Simulation summary

When a Ga atom (bonded to 4 O; 3.80 Å from the defect) at an O vacancy (charge 0; the missing O was bonded to 3 Ga; nearest metals Ga at 1.5 Å, Ga at 1.6 Å, Ga at 2.6 Å, Ga at 3.5 Å and Zn at 3.5 Å) in amorphous In-Ga-Zn oxide (In:Ga:Zn = 1:4:1) is calculated with LAK on r²SCAN geometries (remark: such values missed their lab check; a learned potential made the glass), the ⁷¹Ga quadrupole coupling constant (C_Q) is 11.0 MHz.
When an indium-vacancy complex (VGe–InGe) in diamond-cubic germanium (at the measured lattice, charge -2, spin 1/2, about C2h symmetry, nucleus: Ge with 4 Ge at 2.45 to 2.49 Å, 4.61 Å from the atom with the most spin, mean of 2 alike) is calculated with PBEsol on HSE06 geometries (remark: probably depends on the cell's size; sensitive to the k-mesh), the integrated spin magnetization in the atom's Voronoi volume is 0.000 electrons.
When a surface Ti atom (bonded to 7 Si, and to O of the adsorbate; level with the adsorbate-free surface's top heavy atom; one of 2 alike) beside intact adsorbed Mo(CO)6 on bare C54-TiSi2(001) (coverage 0.64 per nm²) is calculated with PBEsol ΔSCF on r²SCAN+rVV10 geometries (remark: its lab check passed, but had no case like this; the thin slab distorts; the surface is metastable, as it has a lower form; its calibration, in a metal, may not carry over; at best metastable, as a reacted form is lower), the BE(Ti 2p3/2) relative to the Fermi edge with single-line experimental calibration is 453.98 eV.
When a Si vacancy near the interface of nitrided SiO2 on the polar faces of 4H-SiC (0.6 Å into the 4H-SiC from interface 1, the Si face, (0001), of 4H-SiC against nitrided SiO2, at a site bonded to 3 C + 1 N) is calculated with HISS (remark: one site in one model; a broken-symmetry spin state; the same calculation in HSE06 missed its lab check), the Hubbard U of the defect level, U_eff, with q = -2 as the middle charge state is 0.81 eV.
When a surface Si atom (bonded to 3 N, and to C of the adsorbate; 0.3 Å below the adsorbate-free surface's top heavy atom) beside reacted Pt(MeCp)Me3 (split into C9H15Pt (on N and Si) and H (on N)) on β-Si3N4 (0001) surface without adsorbates (coverage = 0.67/nm2) is calculated with r²SCAN+rVV10 (remark: the surface is metastable, as it has a lower form; other products may be lower), the min. Si-N bond distance is 1.67 angstrom, the Si-N bond length (max) is 1.79 angstrom and the Si(surface)-C(adsorbate) bond distance is 1.88 angstrom.
When Rh on Si's site in 4H-SiC in P63mc (4H polytype, charge -2, spin 3/2, on the hexagonal site of Si, about C3v symmetry, nucleus: Si with 4 C at 1.83 to 1.90 Å, 3.08 Å from the atom with the most spin, mean of 3 alike) is calculated with HSE06 (remark: the isotropic part lacks core polarization), the isotropic hyperfine interaction with the ²⁹Si nucleus is -3.31 MHz and the ²⁹Si anisotropic hyperfine parameter b (with A∥ = a + 2b) is 0.18 MHz.
When the elementary step SiH3Br* → SiH3* + Br* on the Si-terminated (210) surface of HfSi (cell with b < c < a) is calculated with harmonic transition-state theory on rev-vdW-DF2 (remark: this method missed its lab check on barriers; it probably has a faster way to split), the log10(k1/s⁻¹), forward step, T = 200 °C is 7.9, the log10(k1/s⁻¹), forward step, T = 300 °C is 8.7, the log10(k1/s⁻¹), forward step, T = 400 °C is 9.3, the common logarithm of the rate constant of the back reaction in s⁻¹ per site, at 300 °C and unit coverages is 5.7 and the common logarithm of the reaction probability per molecule striking the surface from the gas at 300 °C is 0.0.
We ran r²SCAN-D4/SMD//B3LYP-D4 on the aqueous cleavage of the Sn-O bond of Sn(CH3)2(OH)-OSn(OH)2CH3 (a cluster model of a tin-oxo resist) by F⁻ (3 further explicit waters, etchant at 1 mol/L, a path on which the metal first binds the new group) (remark: this method missed its lab check; rough, as its top isn't a saddle; the metal has fewer neighbors than in many solids, so may react far more easily than its film; the metal may hold too few waters; ωB97M-V's barriers on metals are below measured ones; forms with a further bridge, which can be much lower, were left out) and found that its Gibbs energy of activation at 25 °C taken as the largest increase from the reactants or any preceding minimum is 27.8 kJ mol⁻¹ and its log₁₀(k_TST/s⁻¹) per bond (25 °C, [etchant] = 1 M) is 7.9.
We ran PBEsol on the band of the bend of SiH bonded to Ge and two Si (2 modes per cell) at the reacting site after the step SiH2Cl* → SiH* + HCl(g) (at two bonded surface atoms (Ge-SiH2Cl and Ge-H)) on otherwise hydrogen-terminated Si(110) surface (1.3 nm² surface cell) (remark: not checked against measurements; the product may have lower forms) and found that its out-of-plane IR intensity per cell is 0.6 km/mol.
We ran transition-state theory with Eckart tunneling on PBE0-D3(BJ)//ωB97X-D3(BJ) on the gas-phase abstraction BCl3 + GeH3 → BCl2 + GeH3Cl and found that its log10 of the high-pressure-limit rate constant (cm³ molecule⁻¹ s⁻¹) at 100 °C is -24.5, its log10 of the high-pressure-limit rate constant (cm³ molecule⁻¹ s⁻¹) at 200 °C is -22.1, its log10 of the high-pressure-limit rate constant (cm³ molecule⁻¹ s⁻¹) at 300 °C is -20.5 and its log10 of the high-pressure-limit rate constant (cm³ molecule⁻¹ s⁻¹) at 400 °C is -19.4.
When the reaction O-Cu(acac)* + HCOOH → O-Cu(O2CH)* + Hacac (co-reactant's ligand exchange; following O-H* + Cu(acac)2 → O-Cu(acac)* + Hacac; the grafted Cu is bonded to one O of the surface) on α-cristobalite SiO2(101) with 4.9 single silanols per nm² (1.63 nm² cell) is calculated with rev-vdW-DF2//r²SCAN+rVV10 (remark: r2SCAN+rVV10 missed its lab check on barriers; a higher saddle may lie on the way), the activation energy from the adsorbed state is 1.11 eV, the saddle-point energy relative to the separated reactants is 0.22 eV, the reverse barrier from the adsorbed products is 0.16 eV and the overall activation energy, largest rise from any state to a later one, with desorption included is 1.82 eV.
We ran rev-vdW-DF2 on decomposition of surface-bound Pt(cyclo-C(CH2)CHCHCHCH) to adsorbed Pt and adsorbed cyclo-C(CH2)CHCHCHCH on platinum (111) and found that its TS Pt···C distance (bond cleavage) is 2.65 angstrom, its modulus of the imaginary harmonic frequency of the transition structure on a rigid slab is 67 cm-1, its total net Bader charge of the adsorbed species in the TS geometry is 0.03 e and its ZPE difference between transition state and initial state is -0.03 eV.
When Mg-doped polar orthorhombic Hf0.75Zr0.25O2 (Pca2₁) with Mg on 3.12% of cation sites and charge-compensating vacancies on 1.56% of O sites (zero pressure, single Hf23Zr8MgO63 SQS realization, uniform (no nucleation or domain walls) switching through the tetragonal phase) is calculated with r²SCAN+rVV10, the volume per cation at the transition state is 33.28 Å^3 and the calculated Eg (at the transition state) is 4.5 eV.
When antipolar orthorhombic Hf0.5Zr0.5O2 (space group Pbca) in which lanthanum substitutes for 6.25% of the cations and chlorine for 3.12% of the anions (relaxed lattice parameters and positions (zero stress), one Hf15Zr15La2O62Cl2 SQS, no configurational averaging) is calculated with HSE06 on r²SCAN+rVV10 geometries (remark: not checked against measurements), the ΔE relative to the polar Pca2_1 phase is -13.3 meV per formula unit.
We ran r²SCAN-D4//ωB97X-D3(BJ) on the reactant complex of the gas-phase protolysis Nb((CH3)3CN)(N(CH3)2)3 + H2O2 → Nb((CH3)3CN)(N(CH3)2)2(OOH) + HN(CH3)2 (S = 0) (remark: not checked against measurements) and found that its H(298 K) − ΣH(free reactants, 298 K) is -39.1 kJ mol⁻¹.
We ran r²SCAN+rVV10 on initially bare Au(111), after adsorbing 6.9 F per nm² (0.87 nm² cell) (remark: a rebuilt layer, which a real surface needn't reach) and found that its Bader charge state (average net charge) of newly added F attached to 2 Au is -0.60 e and its mean F-Au bond distance for added F coordinated to 2 Au is 2.184 angstrom.
When initially bare ZrN(100), after replacing 7.2 N per nm² by 3 F each (0.84 nm² supercell) is calculated with r²SCAN+rVV10 (remark: a rebuilt layer, which a real surface needn't reach), the mean q_Bader(Zr) before modification, lifted surface Zr bonded to 5 added F atoms is 1.99 e, the ⟨q_Bader⟩ after modification, lifted surface Zr bonded to 5 added F is 2.72 e, the average length on the unmodified surface of the back bonds to N that stay intact, for surface Zr later lifted and bonded to 5 added F is 2.294 angstrom and the mean interatomic distance r(Zr–N) in the modified structure for intact back bonds of outward-displaced surface Zr coordinated by 5 added F is 2.187 angstrom.
When the reaction Sc(Me-amd)(Cp)* → Sc(Me-amd)* + (Cp)* on Sc/Si-terminated ScSi(010) (axes c < a < b) (Me-amd: N,N'-dimethylacetamidinate) is calculated with r²SCAN+rVV10//rev-vdW-DF2 (remark: this method puts whole depositions too far uphill), the ΔE of reaction with adsorbates at infinite separation is 1.19 eV.
We ran r²SCAN+rVV10 on the band of the symmetric Al-Si stretch of Si bonded to three Al and two C (mixed with the motion of the slab's own bonds; one mode per cell) at the reacting site after the step SiMe3* → SiMe2* + Me* (earlier: SiMe3(NMe2) dissociates at its bond to NMe2) on clean Al(111) surface (1.1 nm² surface cell) (remark: not checked against measurements; the product may have lower forms) and found that its out-of-plane IR intensity per cell is 0.1 km/mol.
When the short-circuited Zr/wz-Zn0.67Mg0.33O/Zr heterostructure with all layers (0001)-oriented (single-domain film 8 cation planes thick, less abundant cation ordered in zigzag chains, hexagonal close-packed zirconium strained to match the film) is calculated with r²SCAN+rVV10 (remark: not checked against measurements; an interface reacted; carriers spilled into the film in r2SCAN+rVV10, so barriers and fields reflect a pinned band edge, not the interface), the P⊥(mid-film)/P⊥(bulk) is 103 %.
When a ruthenium dopant on a zirconium site (RuZr) in baddeleyite (zirconium(IV) oxide) (charge -3, spin 1/2, about C1 symmetry, nucleus: O with 1 Ru at 1.98 Å and 2 Zr at 1.98 to 2.08 Å, 1.98 Å from the atom with the most spin) is calculated with HSE06 (remark: this charge is never the stable one), the a_iso(¹⁷O) is -1.62 MHz, the anisotropic part b of the ¹⁷O hyperfine interaction (A∥ = a_iso + 2b) is -9.23 MHz, the e²qQ/h for ¹⁷O is -2.11 MHz, the EFG asymmetry (Vxx − Vyy)/Vzz is 0.42, the integrated spin magnetization in the atom's Voronoi volume is 0.060 electrons and the p-projected spin magnetization within the atom's PAW sphere is 0.034 electrons.
We ran ωB97M-V/SMD//B3LYP-D4 on the aqueous cleavage of the Si-O bond of Si(OH)3-OH by water (no further explicit waters, etchant at 1 mol/L, an alternative to the lowest path found, associative path) (remark: this method missed its lab check) and found that its Gibbs energy of activation at 25 °C taken as the largest increase from the reactants or any preceding minimum is 140.8 kJ mol⁻¹.
When SiH(CH3)3(ads) → Si(CH3)3(ads) + H(ads) on Ir(111) with 1.9 nm⁻² of preadsorbed hexafluoroacetylacetonate (1.61 nm² cell, hfac: hexafluoroacetylacetonate) is calculated with harmonic transition-state theory on RPBE//rev-vdW-DF2 (remark: any barrier to entering the layer is left out; may be too fast, as any rise to the separated fragments isn't counted), the log10(reaction probability per collision from the gas) at 300 °C, site blocking by the layer ignored is -22.5.
When an In atom (bonded to 5 O; 2.96 Å from the defect) at an O vacancy with one H 3.1 Å away (charge -1; as H on metal; the missing O was bonded to 2 Ga and 1 Zn; the metals nearest to the vacant site are In at 1.8 Å, Zn at 2.1 Å, Ga at 2.7 Å, In at 3.0 Å and Ga at 3.1 Å) in a-InGaZnO (In:Ga:Zn = 1:1:2) is calculated with HSE06 on r²SCAN geometries (remark: such values missed their lab check, which had only other elements; a learned potential made the glass; it may ionize in a larger cell; metals trap two of the electrons, and in HSE06 such forms are almost never as stable as charge +1; the sign means little, as η is near 1), the ¹¹⁵In nuclear quadrupole coupling constant (C_Q) is -247 MHz.